ZnIn2S2TeSe (P1, #1) was studied in PBEsol, where its strong-absorption onset (α = 10 μm⁻¹) equals 2.119 eV, its optical reflectivity at a wavelength of 589 nm equals 31.46 %, its refractive index at a wavelength of 589 nm equals 3.491, its imaginary part of the refractive index at 589 nm equals 0.452, its refractive index at a wavelength of 193 nm equals 1.766 and its imaginary part of the refractive index at 193 nm equals 2.111.